Crystal	System	Method	Remark	Stable charge state q for E$_{F}$ anywhere in the In$_{0.5}$Ga$_{0.5}$As band gap [e]
V_O+N near the interface of Al$_{2}$O$_{3}$ and As-terminated In$_{0.5}$Ga$_{0.5}$As(001)	1.0 Å into the amorphous Al2O3 from interface 1, the upper As-terminated (001) face of In0.5Ga0.5As against Al2O3	r²SCAN	one site in one model; shallow levels aren't counted	-1